Computed values

Within HSE06, Ti₂ZnGa₅ (Cmmm) is found to have a calculated bandgap energy of 0.0 eV.
LaYAgZn (P4mm) was studied in TPSS, where its calculated bandgap energy equals 0.0 eV.